Mn2Zn3Sb4 (P3m1)
functional: r²SCAN+rVV10
atomic volume: 22.9 Å^3/atom